compound & space group & case & theory & theoretical widest DOS gap near the Fermi level EF [eV] & theoretical gap between the highest occupied and lowest unoccupied levels [eV] \\
\hline
Cs2Se2O5 & P1 & - & GW (G0W0@PBE) & 6.383 & 6.383 \\
RbPO2H2 & Pnma & Cs substituting for Rb, 12.5% Cs & B1WC & 6.590 & 6.590 \\